Simulation summary

SOGGA run on VRu2Ga (space group Fm-3m) finished: mean density of states in a window of roughly ±0.4 eV centred on E_F = 0.325 states/eV per atom
r²SCAN run on V2Sn2SSe7 (space group Cm), P-on-Se substitution (site 5 of 7), 7.14% P-doped finished: mean density of states in a window of roughly ±0.4 eV centred on E_F = 0.406 states/eV per atom, spin polarization near E_F = 44.38 %, total spin moment per cell = 3.217 μB, largest atomic spin magnetic moment = 1.286 μB
r²SCAN run on Mg3ZnGa4 (space group P-1), neutral Zn-on-Ga antisite defect, periodic cell with 32 atoms finished: mean density of states in a window of roughly ±0.4 eV centred on E_F = 0.317 states/eV per atom
HSE run on Hf3NbMo2N6 (space group R3), W substituting for Hf (site 3 of 3), 1 in 12 finished: mean density of states in a window of roughly ±0.4 eV centred on E_F = 0.164 states/eV per atom
vdW-DF2 run on Sn2Ge5C (space group Pm), neutral interstitial Sn, periodic cell with 32 atoms finished: mean density of states in a window of roughly ±0.4 eV centred on E_F = 0.230 states/eV per atom
SOGGA11 run on Ti3Ta2NbRu6 (space group P-3m1), W-on-Ta substitution, on 1 of 8 sublattice sites finished: mean density of states in a window of roughly ±0.4 eV centred on E_F = 1.097 states/eV per atom
HSE03 run on Sc4PdNi2Cu (space group R-3m), neutral missing Pd atom, periodic cell with 32 atoms finished: mean density of states in a window of roughly ±0.4 eV centred on E_F = 0.584 states/eV per atom
HSE run on bcc V, substitutional Lu, on 1 of 32 sublattice sites finished: mean density of states in a window of roughly ±0.4 eV centred on E_F = 0.982 states/eV per atom
GGA-PBEsol run on VMoPd (space group P4/nmm) finished: mean density of states in a window of roughly ±0.4 eV centred on E_F = 0.956 states/eV per atom
GGA-PBEsol run on δ′-NbN (space group P6_3/mmc), Co-on-Nb substitution, on 1 of 24 sublattice sites finished: mean density of states in a window of roughly ±0.4 eV centred on E_F = 0.285 states/eV per atom, spin polarization near E_F = -17.64 %, total spin moment per cell = 2.18 μB, largest atomic spin magnetic moment = 1.840 μB
GGA-PBEsol run on Ag5In (space group R3m), Mg substituting for In, 1 in 4 (remark: doubtful) finished: mean density of states in a window of roughly ±0.4 eV centred on E_F = 0.266 states/eV per atom
r2SCAN+SOC run on CaIr2Zn4 (space group I4/mmm), neutral missing Ir atom, periodic cell with 28 atoms finished: mean density of states in a window of roughly ±0.4 eV centred on E_F = 0.495 states/eV per atom
r2SCAN+D3(BJ) run on Hf2Se3Te (space group P3m1) finished: mean density of states in a window of roughly ±0.4 eV centred on E_F = 0.165 states/eV per atom
OFR2 run on CsCl-type PdCu, Pt-on-Cu substitution, 12.5% Pt-doped finished: mean density of states in a window of roughly ±0.4 eV centred on E_F = 0.812 states/eV per atom
optB88-vdW run on D022 TaAl3, Hg-on-Al substitution (site 1 of 2), on 1 of 27 sublattice sites finished: mean density of states in a window of roughly ±0.4 eV centred on E_F = 0.208 states/eV per atom
OFR2 run on Ta3WS6Se2 (space group Imm2) finished: mean density of states in a window of roughly ±0.4 eV centred on E_F = 0.513 states/eV per atom